Computed values

We ran PBEsol on HfMo₂CrN₄ (space group P3m1) and found that its volume is 9.8 Å³ per atom.
When Co3Ge (space group Fm-3m) is calculated with HSE06 (remark: doubtful: it includes the strain energy of another functional's geometry), the formation energy is -0.12 eV per atom.
We ran SevenNet-l3i5+D3(BJ) (machine-learned potential) on BaLi₂GeSSe₃ (space group P1) and found that its volume is 24.3 Å³ per atom.
We ran HSE12s on Ni₁₀HgAu (space group C2/m) (+6.75% [010]/[100] shear strain) (remark: doubtful: the cells may be in different spin or electronic states, so their differences needn't come from the stated change) and found that its density of states within about 0.4 eV of the Fermi level is 0.217 states/eV per atom, its spin polarisation near the Fermi level is -3.42 % and its largest spin moment on one atom is 1.027 μB.
When LiFeBr₂I₂ (space group C2) is calculated with HSE06, the computed band gap is 2.64 eV.
When scheelite-type LuVO₄ (ε = +2.4% along [100], all other strain components zero) is calculated with r²SCAN (remark: doubtful), the hole mass (harmonic mean over directions) is 2.183 m_e.
When Mg₃V₂O₈ (space group Cmce) is calculated with HSE06, the computed smallest direct gap is 4.910 eV. In the lab, it shows an optical gap of 3.85 eV (fundamental absorption boundary, optical absorption).
When YScZnIn (space group P4₂/mmc) is calculated with r²SCAN, the volume is 22.7 Å³ per atom.
When Y₂Ir₂Co (space group Immm) (15 GPa) is calculated with N12, the density of states within about 0.2 eV of the Fermi level is 0.940 states/eV per atom, the spin polarisation near the Fermi level is -39.24 % and the largest spin moment on one atom is 0.633 μB.
We ran PBEsol on Cs₂NpI₆ (space group Fm3̄m) and found that its volume is 44.8 Å³ per atom.
When MgRh4Al3 (space group Cmmm) is calculated with r²SCAN, the volume is 13.5 Å³ per atom.
We ran r²SCAN on SnTe₂ (space group Pa3̄) (remark: doubtful) and found that its density of states within about 0.4 eV of the Fermi level is 0.525 states/eV per atom.
We ran r²SCAN on ordered HgS₀.₄Se₀.₂Te₀.₄ (space group C2/m) (lattice fixed to that of Sn₅S₂SeTe₂) and found that its mean distance to the nearest neighbour is 2.718 Å and its mean distance from the Hg site to its 6 nearest neighbours is 3.053 Å.
We ran LDA on Pt₂NiAl₃ (space group Fmmm) (remark: doubtful: it includes the strain energy of another functional's geometry) and found that its energy relative to the P-4m2 order is 29.69 meV/atom.
We ran HSE06 on Cd5Mg2Se7 (space group R3m) and found that its computed band gap is 1.83 eV.
We ran PBEsol+SOC on Pb₂MnNSb (space group P4/mmm) (remark: not the ground state) and found that its density of states within about 0.2 eV of the Fermi level is 0.567 states/eV per atom, its largest spin moment on one atom is 3.715 μB and its largest orbital moment on one atom, in size is 0.010 μB.
When Ca₃SO₆ (space group R3̄) is calculated with LDA, the volume is 10.7 Å³ per atom.
We ran PBEsol+DMFT on CoSn₄ (space group P4/nbm) and found that its largest lasting moment of a d shell in the paramagnet is 0.124 μB, its largest instantaneous moment of a d shell is 1.361 μB and its mass enhancement of the quasiparticles is 1.187.
We ran r²SCAN+D3(BJ) on BaO₄ (space group P2/m) and found that its reflectance at 589 nm is 53.39 %, its refractive index at 589 nm is 0.195, its extinction coefficient at 589 nm is 0.494, its refractive index at 193 nm is 1.715 and its extinction coefficient at 193 nm is 0.540.
We ran PBEsol on Te₂SeSO₈ (space group Cm) (uniaxial strain ∥ [100]: -2.4%) (remark: doubtful) and found that its hole mass (harmonic mean over directions) is 2.609 m_e.
When FeCo3Ni4 (space group Immm) is calculated with r²SCAN, the formation energy is -0.04 eV per atom.
We ran PBEsol on ordered RhSbSe₀.₂₅S₀.₇₅ (space group R3) and found that its volume is 18.4 Å³ per atom.
We ran PET-OMat-S (machine-learned potential) on Ni5CuSb2 (space group R-3m) and found that its lowest optical phonon at the zone centre (negative if imaginary) is 57.83 cm⁻¹.
When Cu₃Ag₂In (space group C2) is calculated with PBEsol, the formation energy is 0.04 eV per atom.